DFT results

The (0001) surface of 4H-Au (space group P63/mmc) (16.7 Å film) was studied in PET-MAD-S 1.6 (machine-learned potential), where its surface energy per unit area equals 0.8 J m-2. Measurements on Au (Fm-3m) find a mean surface energy of 1.39 J/m² (at melting point).

The (11-20) surface of Cd5S4Se (space group R3m) (6.2 Å film) was studied in r2SCAN, where its surface energy per unit area equals 0.5 J m-2.

Within r2SCAN, the (001) monoclinic Ni3Mg4 surface (space group C2/m, #12) (film 10.7 angstroms in thickness) is found to have a surface energy per unit area of 0.9 J m-2.

The (10-10) surface of wurtzite ZnS (space group P63mc) (13.3 Å film) was studied in PBE+D3 (remark: doubtful: it includes the strain energy of another functional's geometry), where its surface energy per unit area equals 0.6 J m-2.

Within SevenNet-l3i5 (machine-learned potential), the (101) surface of Na4SSe (space group P4/mmm) (3.8 Å film) is found to have a surface energy per unit area of 0.2 J m-2.

Within PBEsol, the (001) cubic ThB12 surface (space group Fm-3m, #225) (film 3.8 angstroms in thickness) is found to have a surface energy per unit area of 3.6 J m-2.

Within PET-MAD-S 1.6+D3(BJ) (machine-learned potential), the (11-20) rhombohedral Hg2SeTe surface (space group R3m, #160) (film 6.9 angstroms in thickness) is found to have a surface energy per unit area of 0.3 J m-2.

The (0001) surface of LiMg2 (space group P63/mmc) (15.1 Å film) was studied in MEAM (force field), where its surface energy per unit area equals 0.7 J m-2.

Within SCAN, the (110) cubic GaAs surface (film 16.0 angstroms in thickness) (remark: doubtful: it includes the strain energy of another functional's geometry) is found to have a surface energy per unit area of 0.7 J m-2. Measurements on it find a surface energy of 0.86 J/m² (zinc-blende, (110) face).

the (11-20) rhombohedral Al4Cu2Ni surface (space group R3m, #160) (film 4.1 angstroms in thickness) was studied in EAM (force field), where its surface energy per unit area equals 1.4 J m-2.

Within PBE, the (111) cubic Ru3Ta surface (space group Pm-3m, #221) (film 6.7 angstroms in thickness) (remark: doubtful: it includes the strain energy of another functional's geometry) is found to have a surface energy per unit area of 2.4 J m-2.

Within PBEsol, the (11-20) rhombohedral AlGa2In2Sb5 surface (space group R3m, #160) (film 6.8 angstroms in thickness) (remark: doubtful: it includes the strain energy of another functional's geometry) is found to have a surface energy per unit area of 0.5 J m-2.

the (10-10) hexagonal ScInO3 surface (space group P6_3/mmc, #194) (film 12.0 angstroms in thickness) was studied in PBE, where its surface energy per unit area equals 1.1 J m-2.

Within PBE, the (010) surface of Ta2O5 (space group Cmmm) (13.0 Å film) (remark: doubtful: it includes the strain energy of another functional's geometry) is found to have a surface energy per unit area of 0.6 J m-2.

Within rSCAN, the (111) antifluorite Mg2Ge surface (space group Fm-3m, #225) (film 7.4 angstroms in thickness) is found to have a surface energy per unit area of 0.6 J m-2.

Within PBEsol, the (111) cubic Ir3Fe surface (space group Pm-3m, #221) (film 6.5 angstroms in thickness) (remark: doubtful) is found to have a surface energy per unit area of 2.8 J m-2.